Computed values

rhenium in place of an palladium atom in amorphous Pd80Si20, averaged over sites by r2SCAN (remark: not checked against measurements; a learned potential made the glass; only 1 site gave a value; sites were chosen for an easy hop of the host's atom) => jump barrier into an adjacent palladium vacancy 0.46 eV